DFT results

Within PBE+D3, CsO3Br (space group R3m) is found to have a formation enthalpy of -0.72 eV atom⁻¹. As measured, CsO3Br (R3m) has a formation enthalpy of -374.5 kJ/mol (single crystal, 298 K). Zr2CN (space group R3m) was studied in PBEsol, where its formation enthalpy equals -0.92 eV atom⁻¹.